Computed values

[PBE+D3(BJ)] InS (#194), isolated sheet, 1L nanosheet: cleavage energy = 0.29 J m-2
[GFN1-xTB (tight binding)] W, neutral monovacancy, 32-atom simulation cell, with respect to the elemental phases: formation energy E_f = 1.00 eV; vs experiment: W (Im-3m): vacancy formation energy = 3.51 eV